amorphous oxide with a metal composition of In:Ga:Zn = 1:3:6, In atom (bonded to 5 O; 2.54 Å from the defect) at interstitial H (charge +1; as a hydroxyl; nearest metals Zn at 2.5 Å, In at 2.5 Å, Zn at 2.8 Å, In at 2.8 Å and Zn at 2.8 Å) | r²SCAN (remark: not checked against measurements; a learned potential made the glass; without the cell's charged background, about 0.2 eV higher per unit of positive charge; with the core hole its sign may differ) | initial-state In 1s core-level shift (CLS) from the mean In binding energy in the defect-free film: -0.25 eV | initial-state ΔBE(In 1s) vs. the same atom without the defect: -0.04 eV
amorphous InGaZnO4, In atom (bonded to 4 O and 1 H; to 6 O without the defect; 1.95 Å from the defect) at an O vacancy holding two H (charge 0; as two H on metals; the missing O was bonded to 3 In and 1 Zn; nearest metals In at 2.1 Å, In at 2.3 Å, Zn at 2.3 Å, In at 2.4 Å and Zn at 2.9 Å) | r²SCAN (remark: not checked against measurements; a learned potential made the glass; includes a lasting rearrangement of the glass; with the core hole its sign may differ) | initial-state In 1s core-level shift (CLS) from the mean In binding energy in the defect-free film: 0.36 eV | initial-state ΔBE(In 1s) vs. the same atom without the defect: 0.05 eV
amorphous In-Ga-Zn oxide (In:Ga:Zn = 4:2:3), In atom (bonded to 5 O; 3.15 Å from the defect) at an O vacancy holding one H (charge +1; as H on metal; the missing O was bonded to 2 In and 1 Ga; nearest metals Ga at 1.6 Å, In at 2.1 Å, In at 2.9 Å, In at 3.1 Å and Ga at 3.2 Å) | r²SCAN (remark: not checked against measurements; a learned potential made the glass; without the cell's charged background, about 0.2 eV higher per unit of positive charge; with the core hole its sign may differ) | initial-state In 1s core-level shift (CLS) from the mean In binding energy in the defect-free film: -0.10 eV | initial-state ΔBE(In 1s) vs. the same atom without the defect: -0.27 eV
amorphous oxide with a metal composition of In:Ga:Zn = 10:1:1, In atom (bonded to 6 O; 3.73 Å from the defect) at an O vacancy holding one H (charge +1; as H on metal; the missing O was bonded to 4 In; nearest metals In at 2.2 Å, In at 2.2 Å, In at 2.3 Å, In at 2.3 Å and In at 3.4 Å) | r²SCAN (remark: not checked against measurements; a learned potential made the glass; without the cell's charged background, about 0.2 eV higher per unit of positive charge; with the core hole its sign may differ) | initial-state In 1s core-level shift (CLS) from the mean In binding energy in the defect-free film: -0.24 eV | initial-state ΔBE(In 1s) vs. the same atom without the defect: 0.31 eV